r2SCAN+rVV10 run on Ba3BiN in R-3m finished: rigidity modulus = 19 GPa, elastic modulus = 46 GPa
r2SCAN run on Sr₈Zr₃TiGe₄O₂₄ in Pm3̄m, #221 finished: rigidity modulus = 113 GPa, elastic modulus = 282 GPa
r2SCAN run on Ni₂FeO₄ in Cmmm, #65 finished: rigidity modulus = 75 GPa, elastic modulus = 193 GPa
r2SCAN run on Hf₃B₄N in R3̄m, #166 finished: rigidity modulus = 225 GPa, elastic modulus = 525 GPa
r2SCAN run on Ra₆IrPt in R3, #146 finished: rigidity modulus = 5 GPa, elastic modulus = 13 GPa
r2SCAN run on IrP₂ in Fdd2, #43 finished: rigidity modulus = 142 GPa, elastic modulus = 347 GPa
r2SCAN+U run on Cu₂PdO₃ in P4₂/mmc, #131 finished: rigidity modulus = 27 GPa, elastic modulus = 76 GPa
r2SCAN run on behoite (Be(OH)₂) finished: rigidity modulus = 39 GPa, elastic modulus = 97 GPa